{"compound": "amorphous form of InGaZnO4", "system": "Ga atom (neighbours O at 1.84, 1.84 and 1.88 Å; nearest metal Zn at 2.93 Å; 1.91 Å from the defect) with the most spin in its sphere at an O vacancy (charge +1; the missing O was bonded to 1 In, 1 Ga and 2 Zn; nearest metals Ga at 1.9 Å, Zn at 2.3 Å, In at 2.4 Å, Zn at 2.4 Å and In at 3.6 Å)", "method": "r²SCAN", "remark": "not checked against measurements; a learned potential made the glass; it may ionize in a larger cell; this method's Ga and In couplings were 30 to 70% too small in two measured radicals; the isotropic part lacks core polarization; this form is never the stable one in HSE06", "isotropic ⁶⁹Ga hyperfine coupling [MHz]": 2377, "principal ⁶⁹Ga hyperfine value (smallest in size) [MHz]": 2308, "principal ⁶⁹Ga hyperfine value (middle in size) [MHz]": 2308, "principal ⁶⁹Ga hyperfine value (largest in size) [MHz]": 2515}
{"compound": "amorphous In-Ga-O with In:Ga = 1:2", "system": "Ga atom (neighbours O at 1.82, 1.82 and 1.88 Å; nearest metal In at 3.01 Å; 1.71 Å from the defect) with the most spin in its sphere at an O vacancy (charge +1; the missing O was bonded to 2 In and 2 Ga; nearest metals Ga at 1.7 Å, In at 2.0 Å, In at 2.4 Å, Ga at 2.5 Å and Ga at 3.4 Å)", "method": "LAK on r2SCAN geometries", "remark": "not checked against measurements; a learned potential made the glass; the isotropic part lacks core polarization; this form is never the stable one in HSE06", "isotropic ⁶⁹Ga hyperfine coupling [MHz]": 1113, "principal ⁶⁹Ga hyperfine value (smallest in size) [MHz]": 1045, "principal ⁶⁹Ga hyperfine value (middle in size) [MHz]": 1046, "principal ⁶⁹Ga hyperfine value (largest in size) [MHz]": 1247}
{"compound": "amorphous form of Ga2O3", "system": "Ga atom (neighbours O at 1.82, 1.83, 1.89 and 1.93 Å; nearest metal Ga at 3.08 Å; 2.25 Å from the defect) at interstitial H (charge 0; as H on metal; nearest metals Ga at 1.8 Å, Ga at 2.2 Å, Ga at 2.6 Å, Ga at 2.8 Å and Ga at 3.4 Å)", "method": "HSE06 on r2SCAN geometries", "remark": "a learned potential made the glass; this method's Ga and In couplings were 30 to 70% too small in two measured radicals; the isotropic part lacks core polarization; this form is never the stable one in HSE06", "isotropic ⁶⁹Ga hyperfine coupling [MHz]": -96.0, "principal ⁶⁹Ga hyperfine value (smallest in size) [MHz]": -91.0, "principal ⁶⁹Ga hyperfine value (middle in size) [MHz]": -95.0, "principal ⁶⁹Ga hyperfine value (largest in size) [MHz]": -101}
{"compound": "amorphous Ga-Zn-O with Ga:Zn = 5:1", "system": "Ga atom (neighbours O at 1.82, 1.82, 1.86 and 1.93 Å; nearest metal Ga at 2.82 Å; 3.41 Å from the defect) at an O vacancy (charge +1; the missing O was bonded to 2 Ga and 2 Zn; nearest metals Ga at 2.0 Å, Ga at 2.1 Å, Zn at 2.5 Å, Zn at 2.7 Å and Ga at 3.1 Å)", "method": "r²SCAN", "remark": "not checked against measurements; a learned potential made the glass; this method's Ga and In couplings were 30 to 70% too small in two measured radicals; the isotropic part lacks core polarization; this form is never the stable one in HSE06", "isotropic ⁶⁹Ga hyperfine coupling [MHz]": 99.0, "principal ⁶⁹Ga hyperfine value (smallest in size) [MHz]": 96.0, "principal ⁶⁹Ga hyperfine value (middle in size) [MHz]": 96.0, "principal ⁶⁹Ga hyperfine value (largest in size) [MHz]": 104}
{"compound": "amorphous In-Ga-Zn-O (In:Ga:Zn = 1:3:2)", "system": "Ga atom (neighbours O at 1.81, 1.87, 1.88 and 1.88 Å; nearest metal Zn at 2.89 Å; 3.08 Å from the defect) at interstitial H (charge 0; as H on metal; nearest metals Zn at 1.9 Å, In at 2.2 Å, Ga at 2.2 Å, Ga at 3.1 Å and Ga at 3.3 Å)", "method": "HSE06 on r2SCAN geometries", "remark": "a learned potential made the glass; the structure isn't a minimum in HSE06; this method's Ga and In couplings were 30 to 70% too small in two measured radicals; the isotropic part lacks core polarization; this form is never the stable one in HSE06", "isotropic ⁶⁹Ga hyperfine coupling [MHz]": -20.5, "principal ⁶⁹Ga hyperfine value (smallest in size) [MHz]": -19.7, "principal ⁶⁹Ga hyperfine value (middle in size) [MHz]": -20.4, "principal ⁶⁹Ga hyperfine value (largest in size) [MHz]": -21.5}
{"compound": "amorphous In-Ga oxide (In:Ga = 1:1)", "system": "Ga atom (neighbours O at 1.81, 1.84, 1.85 and 1.89 Å; nearest metal Ga at 3.08 Å; 4.64 Å from the defect) at an O vacancy (charge +1; the missing O was bonded to 3 Ga; nearest metals Ga at 2.0 Å, Ga at 2.0 Å, Ga at 2.4 Å, In at 3.4 Å and Ga at 3.7 Å)", "method": "LAK on r2SCAN geometries", "remark": "not checked against measurements; a learned potential made the glass; it may ionize in a larger cell; the isotropic part lacks core polarization; this form is never the stable one in HSE06", "isotropic ⁶⁹Ga hyperfine coupling [MHz]": 126, "principal ⁶⁹Ga hyperfine value (smallest in size) [MHz]": 121, "principal ⁶⁹Ga hyperfine value (middle in size) [MHz]": 122, "principal ⁶⁹Ga hyperfine value (largest in size) [MHz]": 134}
{"compound": "amorphous Ga-Zn oxide (Ga:Zn = 1:1)", "system": "Ga atom (neighbours O at 1.83, 1.83 and 1.92 Å; nearest metal Ga at 2.61 Å; 4.38 Å from the defect) with the most spin in its sphere at an O vacancy holding one H (charge 0; as H on metal; the missing O was bonded to 3 Ga; nearest metals Ga at 1.8 Å, Ga at 1.9 Å, Ga at 2.3 Å, Zn at 3.1 Å and Zn at 3.2 Å)", "method": "HSE06 on r2SCAN geometries", "remark": "not checked against measurements; a learned potential made the glass; this method's Ga and In couplings were 30 to 70% too small in two measured radicals; the isotropic part lacks core polarization; this form is never the stable one in HSE06", "isotropic ⁶⁹Ga hyperfine coupling [MHz]": 1654, "principal ⁶⁹Ga hyperfine value (smallest in size) [MHz]": 1584, "principal ⁶⁹Ga hyperfine value (middle in size) [MHz]": 1588, "principal ⁶⁹Ga hyperfine value (largest in size) [MHz]": 1790}
{"compound": "amorphous Ga-Zn oxide (Ga:Zn = 2:1)", "system": "Ga atom (neighbours O at 1.86, 1.88 and 1.91 Å; nearest metal Zn at 2.81 Å; 1.92 Å from the defect) with the most spin in its sphere at an O vacancy (charge +1; the missing O was bonded to 2 Ga and 1 Zn; nearest metals Ga at 1.9 Å, Zn at 2.3 Å, Ga at 2.4 Å, Ga at 2.9 Å and Ga at 3.3 Å)", "method": "LAK on r2SCAN geometries", "remark": "not checked against measurements; a learned potential made the glass; the isotropic part lacks core polarization; this form is never the stable one in HSE06", "isotropic ⁶⁹Ga hyperfine coupling [MHz]": 2695, "principal ⁶⁹Ga hyperfine value (smallest in size) [MHz]": 2619, "principal ⁶⁹Ga hyperfine value (middle in size) [MHz]": 2621, "principal ⁶⁹Ga hyperfine value (largest in size) [MHz]": 2844}
{"compound": "amorphous In-Ga oxide (In:Ga = 1:5)", "system": "Ga atom (neighbours O at 1.86, 1.87, 1.87 and 1.88 Å; nearest metal Ga at 3.04 Å; 2.17 Å from the defect) at an O vacancy holding one H (charge 0; as H on metal; the missing O was bonded to 3 Ga; nearest metals Ga at 1.7 Å, Ga at 1.9 Å, Ga at 2.2 Å, In at 3.1 Å and Ga at 3.4 Å)", "method": "LAK on r2SCAN geometries", "remark": "not checked against measurements; a learned potential made the glass; the isotropic part lacks core polarization; this form is never the stable one in HSE06", "isotropic ⁶⁹Ga hyperfine coupling [MHz]": 28.9, "principal ⁶⁹Ga hyperfine value (smallest in size) [MHz]": 28.1, "principal ⁶⁹Ga hyperfine value (middle in size) [MHz]": 29.0, "principal ⁶⁹Ga hyperfine value (largest in size) [MHz]": 29.5}
{"compound": "amorphous In-Ga-Zn-O (In:Ga:Zn = 1:3:6)", "system": "Ga atom (neighbours O at 1.83, 1.84 and 1.92 Å; nearest metal Ga at 2.95 Å; 1.56 Å from the defect) with the most spin in its sphere at an O vacancy (charge +1; the missing O was bonded to 2 Ga and 1 Zn; nearest metals Ga at 1.5 Å, Ga at 1.6 Å, Zn at 3.0 Å, Zn at 3.1 Å and Zn at 3.5 Å)", "method": "LAK on r2SCAN geometries", "remark": "not checked against measurements; a learned potential made the glass; the isotropic part lacks core polarization; this form is never the stable one in HSE06", "isotropic ⁶⁹Ga hyperfine coupling [MHz]": 1517, "principal ⁶⁹Ga hyperfine value (smallest in size) [MHz]": 1455, "principal ⁶⁹Ga hyperfine value (middle in size) [MHz]": 1457, "principal ⁶⁹Ga hyperfine value (largest in size) [MHz]": 1638}
{"compound": "amorphous In-Ga-Zn-O (In:Ga:Zn = 2:1:2)", "system": "Ga atom (neighbours O at 1.85, 1.85 and 1.87 Å; nearest metal Zn at 2.89 Å; 1.87 Å from the defect) with the most spin in its sphere at an O vacancy (charge +1; the missing O was bonded to 1 In, 1 Ga and 1 Zn; nearest metals Ga at 1.9 Å, Zn at 2.1 Å, Zn at 2.6 Å, In at 3.0 Å and Ga at 3.7 Å)", "method": "HSE06 on r2SCAN geometries", "remark": "not checked against measurements; a learned potential made the glass; this method's Ga and In couplings were 30 to 70% too small in two measured radicals; the isotropic part lacks core polarization; this form is never the stable one in HSE06", "isotropic ⁶⁹Ga hyperfine coupling [MHz]": 1661, "principal ⁶⁹Ga hyperfine value (smallest in size) [MHz]": 1585, "principal ⁶⁹Ga hyperfine value (middle in size) [MHz]": 1590, "principal ⁶⁹Ga hyperfine value (largest in size) [MHz]": 1807}
{"compound": "amorphous In-Ga-Zn-O (In:Ga:Zn = 4:1:1)", "system": "Ga atom (neighbours O at 1.89, 1.91, 1.93 and 2.05 Å; nearest metal Ga at 2.86 Å; 1.9 Å from the defect) with the most spin in its sphere at an O vacancy holding one H (charge 0; as H on metal; the missing O was bonded to 3 In and 1 Zn; nearest metals In at 1.9 Å, Ga at 1.9 Å, In at 2.5 Å, In at 3.0 Å and Zn at 3.0 Å)", "method": "LAK on r2SCAN geometries", "remark": "not checked against measurements; a learned potential made the glass; the structure isn't a minimum in HSE06; it may ionize in a larger cell; the isotropic part lacks core polarization; this form is never the stable one in HSE06", "isotropic ⁶⁹Ga hyperfine coupling [MHz]": 1178, "principal ⁶⁹Ga hyperfine value (smallest in size) [MHz]": 1120, "principal ⁶⁹Ga hyperfine value (middle in size) [MHz]": 1120, "principal ⁶⁹Ga hyperfine value (largest in size) [MHz]": 1292}
{"compound": "amorphous In-Ga-Zn oxide (In:Ga:Zn = 3:1:2)", "system": "metal with the most spin at an O vacancy (charge +1)", "method": "LAK on r2SCAN geometries", "remark": "not checked against measurements; a learned potential made the glass; the isotropic part lacks core polarization; such forms are almost never the stable ones; some sites may ionize in a larger cell; some sites aren't minima in HSE06", "isotropic ⁶⁹Ga hyperfine coupling (mean over 6 sites where that is Ga) [MHz]": 1435, "isotropic ⁶⁹Ga hyperfine coupling (lowest of 6 sites where that is Ga) [MHz]": 532, "isotropic ⁶⁹Ga hyperfine coupling (highest of 6 sites where that is Ga) [MHz]": 2732, "scatter (1σ) of the isotropic ⁶⁹Ga hyperfine coupling (over 6 sites where that is Ga) [MHz]": 767}